Task: estimate the r²SCAN result for SrPt4P6 (C2/c) (remark: without LO-TO splitting).
Answer: top optical phonon 490 cm⁻¹